DFT results

Task: estimate the DFT-r2SCAN result for Ti11SbAl4C8 in P-6m2, no. 187 (middle pair).
Answer: shortest distance between the two Sb atoms 4.091 Å

Q: What does DFT-HSE06 give for a (010) slab of In3Al2NP4 in Cm, no. 8 (5.9-Å-thick slab)?
A: The surface energy is 0.9 J/m2.

Q: What does vdW-DF give for Lu at the Y position (LuY) in YIr2GaSi in P4/nmm, no. 129 (1 out of 8)?
A: The density of states within about 0.4 eV of the Fermi level is 0.468 states/eV per atom.

Q: What does AM05 give for a (100) slab of Sr3SeTe2 in Immm, no. 71 (9.1-Å-thick slab)?
A: The ionization energy is 4.0 eV.

Task: estimate the DFT-HSE06 result for a neutral C interstitial defect (C_i) in TiCu6Al6 in C2/m, no. 12 (26-atom supercell, elemental reference states) (remark: doubtful: it includes the strain energy of another functional's geometry).
Answer: defect formation energy 2.1 eV

Task: estimate the DFT-PBEsol result for a neutral Se vacancy (site 2 of 3) in TeSe5 in C2 (36-atom cell).
Answer: mean outward shift of the defect site's first shell of neighbours -0.015 Å and largest shift of a host atom 0.235 Å

Q: What does EAM (force field) give for MoCo3Al2 in P4/mmm (remark: doubtful: it relaxed to a cell whose proportions differ from the given one's by over 8%)?
A: The volume is 14 Å³/atom.

Task: estimate the DFT-PBEsol result for a (010)-oriented slab of AuSn4 (t ≈ 12 Å, outermost Sn atoms replaced with Sb).
Answer: mean distance to the nearest neighbour 2.872 Å, height between the outermost atoms 9.062 Å and distance from a replaced site to the nearest atom of the rest of the film 2.873 Å